Simulation summary

formula, space group, method, average of the 3 shortest interatomic distances from the W site [angstrom]
CaWO3, P21/c, DFT-PBEsol, 1.903